Simulation summary

Sc₅Zr₄N₁₀ [C2/m, No. 12], (010) slab by r2SCAN (remark: on (010), next to N and Zr) => ΔE‡_diss(H₂*, r²SCAN) 0.37 eV, Ea(H₂(g) dissociative adsorption, r2SCAN) 0.243 eV, final-state energy for H₂ dissociation onto adjacent sites (r2SCAN) -0.45 eV, ETS(H₂ dissociation, r²SCAN) 0.24 eV
Ho₂AlSi₂ [Immm, No. 71], (121) slab by r2SCAN (remark: on (121), next to Ho and Si) => ΔE‡_diss(H₂*, r²SCAN) 0.44 eV, Ea(H₂(g) dissociative adsorption, r2SCAN) 0.21 eV, final-state energy for H₂ dissociation onto adjacent sites (r2SCAN) -0.31 eV, ETS(H₂ dissociation, r²SCAN) 0.21 eV
Sc₄AsS₃ [I4/mmm, No. 139], (100) slab by r2SCAN (remark: on (100), next to Sc) => ΔE‡_diss(H₂*, r²SCAN) 1.37 eV, Ea(H₂(g) dissociative adsorption, r2SCAN) 1.2 eV, ETS(H₂ dissociation, r²SCAN) 1.20 eV
Dy2Pd2Ge3 [Cmcm], (112) surface by r2SCAN (remark: on (112), next to Dy and Pd) => ΔE‡_diss(H₂*, r²SCAN) 0.28 eV, Ea(H₂(g) dissociative adsorption, r2SCAN) 0.062 eV, final-state energy for H₂ dissociation onto adjacent sites (r2SCAN) -0.39 eV, ETS(H₂ dissociation, r²SCAN) 0.06 eV